Calculated properties

Q: What does SevenNet-0 (machine-learned potential) give for MoCu6O8 [Pm-3]?
A: The bulk elastic modulus is 123 GPa.

Task: estimate the PET-OMat-S (machine-learned potential) result for Al2Ag7 [P-3m1].
Answer: formation enthalpy 0.0 eV per atom